Within r2SCAN+rVV10 with HSE06 band edges, MoSTe on WSeS is found to have a conduction band offset (MoSTe relative to WSeS) of 0.670 eV.
PtSTe/HfS2 bilayer was studied in r2SCAN+rVV10 with HSE06 band edges (remark: unreliable, as it has next to no gap), where its conduction band offset (PtSTe relative to HfS2) equals 0.963 eV.
PtSSe/MoxW1−xTe2 (x = 0.75) bilayer was studied in r2SCAN+rVV10 with HSE06 band edges, where its conduction band offset (PtSSe relative to Mo0.75W0.25Te2) equals -0.203 eV.
PtSeS on HfSSe was studied in r2SCAN+rVV10 with HSE06 band edges, where its conduction band offset (PtSeS relative to HfSSe) equals 0.207 eV.
Within r2SCAN+rVV10 with HSE06 band edges, PtSeS on WSeS is found to have a conduction band offset (PtSeS relative to WSeS) of -0.572 eV.
WS2/GaS bilayer was studied in r2SCAN+rVV10 with HSE06 band edges, where its conduction band offset (WS2 relative to GaS) equals -0.288 eV.
PtTeSe/MoxW1−xS2 (x = 0.25) bilayer was studied in r2SCAN+rVV10 with HSE06 band edges, where its conduction band offset (PtTeSe relative to Mo0.25W0.75S2) equals -0.585 eV.
Within r2SCAN+rVV10 with HSE06 band edges, SiH/antimonene bilayer is found to have a conduction band offset (SiH relative to antimonene) of 0.741 eV.
MoSeTe on WTe2 was studied in r2SCAN+rVV10 with HSE06 band edges, where its conduction band offset (MoSeTe relative to WTe2) equals 0.167 eV.
PtSeTe/HfNI bilayer was studied in r2SCAN+rVV10 with HSE06 band edges, where its conduction band offset (PtSeTe relative to HfNI) equals 0.203 eV.
Within r2SCAN+rVV10 with HSE06 band edges, WSeS/HfS2 bilayer is found to have a conduction band offset (WSeS relative to HfS2) of 0.862 eV.
ZrSSe/GaTe bilayer was studied in r2SCAN+rVV10 with HSE06 band edges, where its conduction band offset (ZrSSe relative to GaTe) equals -1.314 eV.